Relaxed structures from a DFT study of interstitial Ni at the 90° Shockley partial in Ge (Fd-3m)

They can include metastable forms and reference structures, such as a clean host or a free molecule. Learned potentials proposed many of the starting structures, and made any amorphous part.

The defect in the dipole's cell (Ge576Ni), relaxed in r2SCAN:
577
Lattice="19.6782 -19.7375 0.0104 21.9969 19.7375 -0.0297 0 0 16.0607" pbc="T T T"
Ge 20.51 -16.854 0.015
Ge 22.79 -16.016 0.014
Ge 15.742 -13.562 0.01
Ge 22.699 -13.558 0.01
Ge 18.059 -12.735 0.013
Ge 24.977 -12.69 0.007
Ge 11.01 -10.302 0.015
Ge 18.025 -10.267 0.009
Ge 24.951 -10.247 0.004
Ge 20.346 -9.449 0.008
Ge 20.375 -6.986 0.008
Ge 27.273 -6.985 -0.004
Ge 15.732 -6.159 0.002
Ge 22.699 -6.163 0.005
Ge 29.581 -6.178 0.018
Ge 8.612 -6.146 0.008
Ge 36.323 -3.796 -0.011
Ge 15.832 -3.69 0.003
Ge 22.803 -3.702 0.005
Ge 29.617 -3.728 0.028
Ge 3.83 -2.878 0.021
Ge 18.204 -2.879 0.002
Ge 25.134 -2.879 -0.002
Ge 18.518 -0.426 0.01
Ge 1.132 0.416 0.033
Ge 20.852 0.417 -0.009
Ge 35.526 2.826 0.004
Ge 7.674 2.918 -0.005
Ge 21.145 2.87 0.001
Ge 14.356 3.021 0.017
Ge 30.556 3.573 0.012
Ge 23.49 3.701 0
Ge 37.83 3.709 -0.008
Ge 16.658 3.767 0.003
Ge 30.674 6.076 0.011
Ge 16.719 6.203 0.006
Ge 23.606 6.162 -0.002
Ge 33.023 6.926 -0.013
Ge 19.025 7.007 -0.001
Ge 25.949 6.972 0
Ge 25.982 9.442 -0.003
Ge 12.158 9.461 -0.013
Ge 19.047 9.455 0.002
Ge 14.456 10.262 0.023
Ge 21.35 10.282 -0.007
Ge 28.315 10.257 0.007
Ge 21.315 12.74 -0.008
Ge 28.29 12.736 -0.006
Ge 16.719 13.507 -0.011
Ge 23.62 13.564 -0.011
Ge 23.524 16.025 -0.012
Ge 18.894 16.837 -0.013
Ge 31.918 -2.913 0.147
Ge 3.497 -0.414 0.083
Ge 7.95 0.449 0.072
Ge 14.429 12.697 0.057
Ge 13.922 0.643 0.275
Ge 32.502 -0.58 0.757
Ge 11.603 0.65 1.305
Ge 34.806 -0.618 1.762
Ge 11.042 3.003 1.841
Ge 12.198 -6.084 1.942
Ge 12.233 -3.578 1.875
Ge 24.335 0.401 1.941
Ge 8.718 7.071 1.937
Ge 17.052 -16.852 2.02
Ge 19.345 -16.013 2.023
Ge 19.239 -13.556 2.018
Ge 26.127 -13.525 1.999
Ge 14.516 -12.792 2.019
Ge 21.541 -12.731 2.015
Ge 14.507 -10.296 2.011
Ge 21.505 -10.274 2.012
Ge 28.379 -10.245 1.983
Ge 16.844 -9.461 2.02
Ge 30.691 -9.488 2.002
Ge 9.839 -9.442 2.023
Ge 23.807 -9.439 2.013
Ge 30.684 -7.068 2.009
Ge 16.876 -6.982 2.022
Ge 23.833 -6.988 2.012
Ge 9.844 -6.93 2.011
Ge 19.22 -6.169 2.018
Ge 26.143 -6.171 2.005
Ge 5.034 -3.69 2.034
Ge 19.325 -3.702 2.021
Ge 26.231 -3.719 2.008
Ge 35.218 -3.013 2.015
Ge 21.673 -2.876 2.01
Ge 28.542 -2.915 2.047
Ge 7.356 -2.827 2.043
Ge 14.677 -2.817 1.987
Ge 28.809 -0.458 1.979
Ge 21.963 -0.422 1.992
Ge 17.488 0.424 2.038
Ge 39.372 0.421 1.989
Ge 4.267 2.887 2.015
Ge 17.714 2.881 2.015
Ge 24.637 2.856 1.999
Ge 34.203 3.535 2.015
Ge 27.024 3.642 1.996
Ge 20.035 3.706 2.011
Ge 6.511 3.77 1.98
Ge 13.271 3.9 1.997
Ge 27.125 6.122 1.995
Ge 34.176 6.054 1.999
Ge 20.144 6.163 2.007
Ge 13.298 6.305 2.01
Ge 29.493 6.907 2.031
Ge 15.607 7.038 2.013
Ge 22.463 6.995 2.004
Ge 29.509 9.417 2.008
Ge 15.61 9.466 2.024
Ge 22.498 9.457 2.004
Ge 17.903 10.281 2.009
Ge 24.82 10.279 2.001
Ge 17.865 12.724 2.009
Ge 24.795 12.746 2
Ge 20.152 13.557 2.001
Ge 27.116 13.578 2.001
Ge 20.052 16.008 1.993
Ge 22.331 16.847 1.993
Ge 22.019 19.31 2.003
Ge 32.965 -6.255 2.097
Ge 15.175 -0.385 2.085
Ge 4.672 0.435 2.089
Ge 31.771 2.712 2.122
Ge 32.942 -3.826 2.153
Ge 7.086 -0.356 2.197
Ge 31.094 0.308 2.51
Ge 11.74 -0.357 3.608
Ge 11.13 -2.766 3.909
Ge 38.187 -0.437 3.944
Ge 27.654 0.368 3.949
Ge 35.781 0.358 3.853
Ge 9.888 3.856 3.862
Ge 9.874 6.279 3.921
Ge 20.516 -16.851 4.031
Ge 22.794 -16.01 4.032
Ge 15.736 -13.582 4.022
Ge 22.693 -13.559 4.024
Ge 18.054 -12.749 4.024
Ge 24.98 -12.728 4.017
Ge 11.008 -10.306 4.026
Ge 18.025 -10.282 4.022
Ge 24.94 -10.285 4.016
Ge 20.345 -9.46 4.02
Ge 27.232 -9.467 3.999
Ge 13.336 -9.43 4.008
Ge 20.376 -6.998 4.019
Ge 27.232 -7.04 4.011
Ge 13.351 -6.925 3.985
Ge 29.541 -6.307 4.015
Ge 22.695 -6.168 4.018
Ge 8.683 -6.059 4.029
Ge 15.713 -6.131 4.027
Ge 29.563 -3.903 4.032
Ge 36.335 -3.771 4.045
Ge 22.796 -3.711 4.014
Ge 15.786 -3.649 4.035
Ge 8.67 -3.536 4.023
Ge 3.8 -2.888 4.03
Ge 18.18 -2.864 4.03
Ge 25.118 -2.889 4.011
Ge 3.477 -0.423 4.037
Ge 25.339 -0.432 3.991
Ge 1.151 0.424 4.013
Ge 20.866 0.415 4.033
Ge 28.151 2.798 4.028
Ge 35.513 2.828 3.992
Ge 14.291 2.909 3.981
Ge 21.155 2.87 4.016
Ge 7.623 3.017 4.014
Ge 16.603 3.713 4.018
Ge 23.501 3.698 4.005
Ge 37.829 3.687 3.995
Ge 16.697 6.167 4.019
Ge 23.619 6.166 4.005
Ge 33.001 6.922 4.01
Ge 19.007 6.984 4.013
Ge 25.965 6.979 3.999
Ge 12.16 7.075 4.014
Ge 19.036 9.435 4.011
Ge 12.153 9.494 4.021
Ge 26.001 9.459 4.002
Ge 14.464 10.254 4.037
Ge 21.339 10.271 4.011
Ge 28.342 10.289 4.008
Ge 21.305 12.728 4.008
Ge 28.339 12.787 4.002
Ge 16.719 13.525 4.026
Ge 23.608 13.553 4.005
Ge 23.503 16.011 3.999
Ge 18.902 16.848 4.001
Ge 18.495 -0.41 4.086
Ge 14.033 0.446 4.064
Ge 30.601 3.555 4.116
Ge 30.648 6.068 4.07
Ge 14.445 12.678 4.069
Ge 31.792 -3.009 4.196
Ge 8.052 0.629 4.3
Ge 31.208 -0.68 4.807
Ge 10.36 0.641 5.342
Ge 28.885 -0.654 5.781
Ge 39.358 0.41 5.949
Ge 10.921 2.983 5.87
Ge 17.03 -16.864 6.038
Ge 19.33 -16.028 6.04
Ge 19.228 -13.568 6.036
Ge 26.125 -13.511 6.039
Ge 14.555 -12.743 6.027
Ge 21.532 -12.743 6.033
Ge 14.528 -10.264 6.014
Ge 21.493 -10.286 6.031
Ge 28.385 -10.259 6.001
Ge 23.795 -9.46 6.023
Ge 30.684 -9.462 6.038
Ge 9.838 -9.446 6.035
Ge 16.861 -9.448 6.026
Ge 16.89 -6.978 6.023
Ge 23.812 -7.014 6.026
Ge 30.679 -7.042 6.046
Ge 9.844 -6.94 6.033
Ge 19.231 -6.168 6.025
Ge 26.117 -6.211 6.02
Ge 12.192 -6.092 6.009
Ge 26.17 -3.777 6.025
Ge 5.016 -3.712 6.026
Ge 19.338 -3.706 6.024
Ge 12.22 -3.589 5.985
Ge 28.47 -3.034 6.014
Ge 21.685 -2.875 6.023
Ge 35.17 -2.926 6.031
Ge 7.318 -2.824 6.019
Ge 34.895 -0.458 5.963
Ge 21.974 -0.422 6.035
Ge 24.304 0.422 6.014
Ge 4.274 2.899 6.027
Ge 17.699 2.875 6.029
Ge 24.629 2.874 6.019
Ge 13.231 3.745 5.997
Ge 20.03 3.698 6.02
Ge 27.005 3.684 6.015
Ge 34.317 3.662 6.024
Ge 6.523 3.792 6.042
Ge 34.232 6.138 6.013
Ge 13.267 6.191 6.006
Ge 20.141 6.159 6.019
Ge 27.11 6.154 6.017
Ge 8.733 7.047 5.957
Ge 15.573 6.993 6.026
Ge 22.466 6.984 6.014
Ge 29.467 6.956 6.043
Ge 15.592 9.434 6.041
Ge 22.498 9.446 6.015
Ge 29.498 9.446 6.024
Ge 17.895 10.248 6.02
Ge 24.82 10.265 6.012
Ge 17.869 12.69 6.017
Ge 24.789 12.732 6.009
Ge 20.148 13.556 6.014
Ge 27.108 13.56 6.008
Ge 20.059 16.013 6.011
Ge 22.341 16.851 6.009
Ge 22.044 19.318 5.986
Ge 32.979 -6.273 6.091
Ge 32.955 -3.855 6.145
Ge 14.631 -2.815 6.068
Ge 6.805 -0.385 6.128
Ge 4.503 0.431 6.068
Ge 17.316 0.43 6.096
Ge 31.993 2.789 6.115
Ge 14.891 -0.346 6.203
Ge 32.622 0.383 6.456
Ge 10.229 -0.389 7.62
Ge 10.851 -2.802 7.916
Ge 27.909 0.344 7.859
Ge 36.039 0.376 7.937
Ge 9.89 3.841 7.912
Ge 20.516 -16.856 8.046
Ge 22.794 -16.017 8.044
Ge 15.738 -13.566 8.042
Ge 22.699 -13.559 8.04
Ge 18.056 -12.737 8.044
Ge 24.977 -12.693 8.038
Ge 11.008 -10.299 8.045
Ge 18.022 -10.27 8.04
Ge 24.949 -10.251 8.034
Ge 13.345 -9.456 8.023
Ge 20.344 -9.451 8.038
Ge 27.25 -9.434 8.009
Ge 13.377 -6.967 8
Ge 20.372 -6.988 8.039
Ge 27.268 -6.994 8.026
Ge 15.731 -6.16 8.033
Ge 22.696 -6.165 8.035
Ge 29.576 -6.194 8.049
Ge 8.612 -6.144 8.038
Ge 36.324 -3.797 8.013
Ge 8.528 -3.668 8.028
Ge 15.832 -3.69 8.033
Ge 22.798 -3.703 8.037
Ge 18.204 -2.879 8.033
Ge 25.127 -2.88 8.028
Ge 18.516 -0.426 8.041
Ge 25.495 -0.433 7.962
Ge 38.344 -0.437 7.99
Ge 20.849 0.418 8.022
Ge 28.2 2.81 7.982
Ge 35.526 2.816 8.034
Ge 7.674 2.917 8.025
Ge 21.147 2.87 8.031
Ge 14.354 3.021 8.047
Ge 30.617 3.579 8.047
Ge 23.495 3.702 8.027
Ge 37.83 3.705 8.025
Ge 16.655 3.768 8.033
Ge 30.649 6.084 8.035
Ge 16.718 6.205 8.036
Ge 23.607 6.164 8.027
Ge 9.866 6.263 7.966
Ge 32.999 6.931 8.017
Ge 12.164 7.037 8.009
Ge 19.025 7.007 8.028
Ge 25.95 6.974 8.027
Ge 25.982 9.443 8.025
Ge 12.159 9.457 8.017
Ge 19.046 9.454 8.031
Ge 21.35 10.282 8.023
Ge 28.315 10.261 8.033
Ge 21.315 12.739 8.021
Ge 28.289 12.739 8.022
Ge 16.721 13.506 8.017
Ge 23.62 13.563 8.019
Ge 23.525 16.024 8.017
Ge 18.896 16.833 8.016
Ge 29.609 -3.749 8.058
Ge 3.831 -2.88 8.051
Ge 3.5 -0.415 8.113
Ge 1.136 0.415 8.064
Ge 7.95 0.448 8.102
Ge 14.46 10.25 8.054
Ge 14.435 12.68 8.088
Ge 31.921 -2.985 8.181
Ge 13.923 0.643 8.306
Ge 32.492 -0.646 8.721
Ge 11.604 0.649 9.336
Ge 34.798 -0.633 9.774
Ge 12.233 -3.577 9.905
Ge 11.042 3.002 9.872
Ge 17.059 -16.854 10.047
Ge 19.24 -13.557 10.047
Ge 26.126 -13.527 10.03
Ge 14.508 -12.796 10.048
Ge 21.542 -12.731 10.045
Ge 14.503 -10.299 10.04
Ge 21.505 -10.274 10.042
Ge 28.377 -10.249 10.013
Ge 16.842 -9.464 10.05
Ge 30.69 -9.495 10.033
Ge 23.807 -9.439 10.043
Ge 30.682 -7.077 10.041
Ge 23.833 -6.988 10.042
Ge 9.844 -6.927 10.041
Ge 19.219 -6.17 10.049
Ge 26.142 -6.17 10.034
Ge 12.198 -6.082 9.972
Ge 26.231 -3.717 10.036
Ge 35.223 -3.024 10.042
Ge 21.672 -2.876 10.042
Ge 14.677 -2.816 10.018
Ge 28.785 -0.453 9.982
Ge 21.958 -0.42 10.024
Ge 24.327 0.407 9.974
Ge 39.376 0.42 10.016
Ge 4.268 2.886 10.046
Ge 17.713 2.883 10.044
Ge 24.649 2.86 10.023
Ge 34.174 3.526 10.03
Ge 27.044 3.648 10.014
Ge 20.035 3.706 10.039
Ge 6.512 3.769 10.011
Ge 13.27 3.899 10.029
Ge 34.162 6.049 10.021
Ge 27.126 6.129 10.024
Ge 20.144 6.163 10.037
Ge 13.298 6.305 10.042
Ge 15.608 7.037 10.046
Ge 22.464 6.995 10.034
Ge 8.717 7.067 9.968
Ge 29.506 9.43 10.037
Ge 22.498 9.457 10.034
Ge 17.904 10.279 10.039
Ge 24.821 10.279 10.031
Ge 17.867 12.722 10.037
Ge 24.795 12.746 10.03
Ge 20.153 13.554 10.031
Ge 27.117 13.577 10.033
Ge 20.054 16.005 10.022
Ge 22.333 16.846 10.023
Ge 22.023 19.309 10.032
Ge 19.35 -16.014 10.051
Ge 9.839 -9.437 10.053
Ge 16.874 -6.983 10.052
Ge 32.971 -6.287 10.13
Ge 5.035 -3.691 10.065
Ge 19.323 -3.703 10.052
Ge 28.543 -2.916 10.072
Ge 7.356 -2.828 10.074
Ge 15.175 -0.384 10.116
Ge 4.673 0.434 10.12
Ge 17.489 0.425 10.07
Ge 31.706 2.76 10.125
Ge 29.488 6.928 10.055
Ge 15.611 9.464 10.059
Ge 32.958 -3.867 10.183
Ge 7.086 -0.356 10.228
Ge 31.076 0.353 10.411
Ge 11.739 -0.357 11.639
Ge 11.13 -2.766 11.94
Ge 35.78 0.352 11.868
Ge 9.888 3.855 11.893
Ge 15.736 -13.582 12.048
Ge 24.98 -12.728 12.047
Ge 24.939 -10.285 12.046
Ge 20.346 -9.459 12.05
Ge 27.231 -9.467 12.029
Ge 13.337 -9.428 12.038
Ge 20.377 -6.997 12.05
Ge 27.231 -7.04 12.04
Ge 13.351 -6.923 12.015
Ge 29.54 -6.31 12.044
Ge 22.697 -6.166 12.048
Ge 22.799 -3.709 12.044
Ge 25.121 -2.885 12.04
Ge 25.344 -0.428 12.018
Ge 38.189 -0.438 11.967
Ge 1.151 0.424 12.043
Ge 27.659 0.377 11.971
Ge 35.51 2.826 12.002
Ge 14.291 2.909 12.012
Ge 21.156 2.871 12.043
Ge 7.623 3.017 12.046
Ge 16.603 3.713 12.049
Ge 23.502 3.699 12.03
Ge 37.828 3.686 12.012
Ge 23.619 6.166 12.036
Ge 9.874 6.279 11.953
Ge 33.002 6.925 12.037
Ge 19.007 6.984 12.043
Ge 25.965 6.98 12.03
Ge 12.16 7.074 12.046
Ge 19.036 9.436 12.043
Ge 26.001 9.459 12.033
Ge 21.339 10.27 12.042
Ge 28.342 10.288 12.043
Ge 21.305 12.728 12.04
Ge 28.339 12.787 12.036
Ge 23.608 13.553 12.036
Ge 23.503 16.01 12.031
Ge 18.906 16.846 12.029
Ge 20.517 -16.851 12.061
Ge 22.795 -16.01 12.062
Ge 22.693 -13.559 12.054
Ge 18.055 -12.748 12.052
Ge 11.008 -10.303 12.055
Ge 18.025 -10.282 12.051
Ge 8.683 -6.059 12.061
Ge 15.713 -6.13 12.057
Ge 29.565 -3.906 12.057
Ge 36.341 -3.779 12.071
Ge 15.787 -3.648 12.065
Ge 8.67 -3.536 12.054
Ge 3.8 -2.888 12.062
Ge 18.181 -2.863 12.061
Ge 3.478 -0.424 12.068
Ge 18.496 -0.409 12.118
Ge 14.033 0.447 12.094
Ge 20.868 0.416 12.067
Ge 28.142 2.811 12.064
Ge 30.577 3.597 12.14
Ge 30.641 6.092 12.094
Ge 16.697 6.166 12.052
Ge 12.153 9.493 12.053
Ge 14.465 10.251 12.074
Ge 14.447 12.674 12.111
Ge 16.721 13.519 12.055
Ge 31.797 -3.016 12.195
Ge 8.051 0.628 12.331
Ge 31.21 -0.669 12.687
Ge 10.36 0.641 13.374
Ge 28.919 -0.641 13.783
Ge 10.922 2.983 13.902
Ge 14.535 -10.255 14.042
Ge 28.386 -10.256 14.032
Ge 26.122 -6.203 14.049
Ge 12.192 -6.093 14.04
Ge 12.219 -3.589 14.015
Ge 28.485 -3.02 14.039
Ge 7.317 -2.824 14.05
Ge 34.941 -0.476 13.998
Ge 39.355 0.412 13.976
Ge 32.038 2.838 14.039
Ge 24.616 2.872 14.048
Ge 13.232 3.744 14.029
Ge 20.032 3.698 14.049
Ge 26.981 3.686 14.045
Ge 34.351 3.684 14.038
Ge 13.267 6.19 14.037
Ge 34.252 6.153 14.035
Ge 8.733 7.049 13.987
Ge 22.466 6.983 14.045
Ge 22.498 9.446 14.046
Ge 24.82 10.265 14.043
Ge 24.789 12.732 14.04
Ge 20.148 13.556 14.046
Ge 27.108 13.559 14.041
Ge 20.058 16.014 14.043
Ge 22.34 16.852 14.04
Ge 22.041 19.319 14.016
Ge 17.024 -16.862 14.062
Ge 19.326 -16.027 14.067
Ge 19.228 -13.567 14.065
Ge 26.125 -13.509 14.07
Ge 14.569 -12.73 14.054
Ge 21.532 -12.741 14.063
Ge 21.494 -10.284 14.061
Ge 23.798 -9.457 14.053
Ge 30.685 -9.457 14.069
Ge 9.839 -9.449 14.066
Ge 16.866 -9.441 14.056
Ge 16.893 -6.973 14.053
Ge 23.817 -7.009 14.056
Ge 30.679 -7.035 14.077
Ge 9.844 -6.942 14.064
Ge 19.234 -6.165 14.055
Ge 32.974 -6.249 14.122
Ge 26.181 -3.767 14.052
Ge 5.016 -3.712 14.058
Ge 19.341 -3.704 14.055
Ge 21.688 -2.874 14.054
Ge 35.177 -2.94 14.058
Ge 14.631 -2.815 14.099
Ge 21.983 -0.423 14.067
Ge 4.502 0.432 14.099
Ge 17.317 0.429 14.127
Ge 24.318 0.418 14.05
Ge 4.273 2.9 14.059
Ge 17.701 2.874 14.059
Ge 6.522 3.793 14.074
Ge 20.141 6.16 14.05
Ge 27.106 6.153 14.05
Ge 29.467 6.948 14.081
Ge 15.573 6.993 14.06
Ge 15.592 9.434 14.077
Ge 29.5 9.442 14.062
Ge 17.895 10.249 14.052
Ge 17.869 12.691 14.05
Ge 32.943 -3.822 14.176
Ge 6.804 -0.385 14.159
Ge 14.891 -0.346 14.234
Ge 32.674 0.414 14.253
Ge 10.229 -0.39 15.651
Ge 10.851 -2.803 15.947
Ge 27.956 0.34 15.895
Ge 9.89 3.843 15.942
Ge 27.253 -9.427 16.039
Ge 13.377 -6.967 16.031
Ge 25.524 -0.436 15.995
Ge 38.343 -0.432 16.019
Ge 36.038 0.39 15.983
Ni 31.737 1.548 16.033
Ge 28.158 2.811 16.018
Ge 9.866 6.265 15.996
Ge 12.164 7.04 16.04
Ge 13.348 -9.457 16.054
Ge 8.528 -3.669 16.058
